Calculated properties

| Crystal | Space group | Theory | Remark | Highest zone-center phonon [cm-1] |
|---|---|---|---|---|
| CrH$_6$O$_6$Rb$_3$ | R$\bar{3}$c | r²SCAN+U | has imaginary modes; without LO-TO splitting | 3786 |